Simulation summary

* Hf0.5Zr0.5O2:Ga (Pca2₁, 6.25% cation-site substitution, 1.56% of O sites vacant for charge balance), (001) film at +2% biaxial strain, one quasi-random Hf15Zr15Ga2O63 cell: r2SCAN+rVV10 average dynamical charge of Ga, Born (transverse) 3.45 e, average dynamical charge of Hf, Born (transverse) 5.21 e, average dynamical charge of Zr, Born (transverse) 5.28 e, average dynamical charge of O, Born (transverse) -2.61 e
* Yb-doped wurtzite GaN with Yb on 16.7% of cation sites, stress-free, one quasi-random Ga40Yb8N48 cell: r2SCAN+rVV10 mean in-plane Born effective charge of Ga (plane normal to c) 2.67 e, average Born effective charge of Ga along the c axis 2.77 e, mean in-plane Born effective charge of Yb (plane normal to c) 2.93 e, average Born effective charge of Yb along the c axis 3.27 e, mean in-plane Born effective charge of N (plane normal to c) -2.71 e, average Born effective charge of N along the c axis -2.86 e
* wurtzite GaN with In on 33.3% of the cation sites, (0001) film at +3% biaxial strain, one quasi-random Ga32In16N48 cell: r2SCAN+rVV10 mean in-plane Born effective charge of Ga (plane normal to c) 2.75 e, average Born effective charge of Ga along the c axis 2.81 e, mean in-plane Born effective charge of In (plane normal to c) 2.82 e, average Born effective charge of In along the c axis 3.03 e, mean in-plane Born effective charge of N (plane normal to c) -2.77 e, average Born effective charge of N along the c axis -2.88 e
* La-doped wurtzite GaN with La on 16.7% of cation sites, (0001) film at +1% biaxial strain, one quasi-random Ga40La8N48 cell: r2SCAN+rVV10 mean in-plane Born effective charge of Ga (plane normal to c) 2.71 e, average Born effective charge of Ga along the c axis 2.78 e, mean in-plane Born effective charge of La (plane normal to c) 3.85 e, average Born effective charge of La along the c axis 4.08 e, mean in-plane Born effective charge of N (plane normal to c) -2.90 e, average Born effective charge of N along the c axis -3.00 e
* t-Hf0.5Zr0.5O2:Ga (P42/nmc) with 18.8% Ga on the cation sublattice and 4.69% charge-compensating V_O on the O sublattice, stress-free, one quasi-random Hf13Zr13Ga6O61 cell: r2SCAN+rVV10 (remark: the tetragonal cell is distorted, and is tetragonal only on average) average dynamical charge of Ga, Born (transverse) 3.34 e, average dynamical charge of Hf, Born (transverse) 5.13 e, average dynamical charge of Zr, Born (transverse) 5.20 e, average dynamical charge of O, Born (transverse) -2.53 e
* Y-doped wurtzite Ga0.75Sc0.25N with Y on 16.7% of cation sites, stress-free, one quasi-random Ga28Sc12Y8N48 cell: r2SCAN+rVV10 mean in-plane Born effective charge of Ga (plane normal to c) 2.74 e, average Born effective charge of Ga along the c axis 2.79 e, mean in-plane Born effective charge of Y (plane normal to c) 3.23 e, average Born effective charge of Y along the c axis 3.48 e, mean in-plane Born effective charge of Sc (plane normal to c) 3.04 e, average Born effective charge of Sc along the c axis 3.37 e
* wurtzite GaN co-doped with Mg on 2.08% of cation sites and O on 2.08% of anion sites, stress-free, one quasi-random Ga47MgN47O cell: r2SCAN+rVV10 mean in-plane Born effective charge of Ga (plane normal to c) 2.63 e, average Born effective charge of Ga along the c axis 2.76 e, mean in-plane Born effective charge of Mg (plane normal to c) 1.92 e, average Born effective charge of Mg along the c axis 2.07 e, mean in-plane Born effective charge of N (plane normal to c) -2.62 e, average Born effective charge of N along the c axis -2.75 e
* Zn/Ti co-substituted wurtzite GaN with cation-site fractions of 4.17% Zn and 4.17% Ti, stress-free, one quasi-random Ga44Zn2Ti2N48 cell: r2SCAN+rVV10 mean in-plane Born effective charge of Ga (plane normal to c) 2.66 e, average Born effective charge of Ga along the c axis 2.80 e, mean in-plane Born effective charge of Zn (plane normal to c) 1.88 e, average Born effective charge of Zn along the c axis 2.03 e, mean in-plane Born effective charge of Ti (plane normal to c) 3.26 e, average Born effective charge of Ti along the c axis 3.83 e